DFT results

one H atom on free-standing graphene with a divacancy whose 4 rim atoms are replaced by N and O in turn was studied in RPBE-D3(0) on r2SCAN+rVV10 geometries (remark: barely checked against measurements), where its binding energy (at its deepest site, against the free atom, positive if bound) equals 3.00 eV, its energy relative to ½ H2 (at its deepest site) equals -0.71 eV and its energy relative to an adatom on the pristine sheet (at its deepest site) equals -2.17 eV.

a complex of one nitrogen vacancy and 2 hydrogen atoms near the interface of Al2O3 on GaN(0001) (4.1 Å deep in GaN, interface 1, Ga-face (0001) GaN/Al2O3) was studied in HSE06 (remark: one site in one model), where its net spin moment (charge state +3) equals 0.00 μB.